DFT-HSE06 run on Ga2InBaGe (No. 44) finished: formation enthalpy = -0.39 eV/atom
vdW-DF2 run on Ba4SiGeS4Se4 (No. 6) finished: formation enthalpy = -1.63 eV/atom